With r2SCAN meta-GGA, we obtain for CdTe ([001], [110] shear strain component = +3%) a softest optical mode frequency at q = 0 (negative if unstable) of 135.1 cm⁻¹.